First-principles data

4H-SiC (P63mc), F on C's site next to Sc on Si's site, in its lowest form at each charge by HSE06 hybrid DFT (remark: not checked against measurements) -> defect level E(+2/+1) − E_v, hydrostatic strain with ΔV/V₀ = -1.5% 1.465 eV, defect level E(+2/+1) − E_v, hydrostatic strain with ΔV/V₀ = +1.5% 1.451 eV, (+2/+1) charge transition level above the VBM at +2% biaxial strain in the (001) plane 1.445 eV, ε(+2/+1) − E_VBM for the lowest-energy orientation under [100] uniaxial stress at -1% strain 1.360 eV, ε(+2/+1) − E_VBM for the lowest-energy orientation under [100] uniaxial stress at +1% strain 1.427 eV